Simulation summary

GGA-PBEsol run on Au13In3 in #187, Ga-on-In substitution (site 1 of 2), 1/6 substitution (remark: doubtful) finished: average DOS within approximately ±0.4 eV of the Fermi level = 0.295 states/eV per atom
r²SCAN run on Fe4PtNi3 in #51 finished: average DOS within approximately ±0.4 eV of the Fermi level = 0.680 states/eV per atom, spin polarisation near the Fermi level = -60.11 %, highest spin magnetic moment among all atomic sites = 3.057 μ_B
HSE run on Sr2MgBi2 in #36, (110) slab, slab thickness = 14.1 Å finished: surface energy per unit area = 0.73 J m⁻²
r²SCAN run on Pt4Ni3Pd3Cu2 in I4/mmm finished: average DOS within approximately ±0.4 eV of the Fermi level = 1.045 states/eV per atom, spin polarisation near the Fermi level = -46.27 %, highest spin magnetic moment among all atomic sites = 1.039 μ_B
GGA-PBEsol run on ScPd14Zn in #123, neutral Pd vacancy (site 3 of 5), 32-atom supercell, referenced to the pure elements finished: defect formation energy = 1.65 eV
GGA-PBEsol run on Hf2Se3Te in P2/m finished: calculated electronic gap between occupied and empty levels = 0.000 eV
r²SCAN0+SOC run on Cd7ZnS2Se6 in #6 finished: calculated widest band gap in the vicinity of the Fermi level = 2.441 eV, calculated electronic gap between occupied and empty levels = 2.441 eV
r²SCAN run on CaPb3Ge2O8 in #5 finished: electron effective mass = 1.28 m₀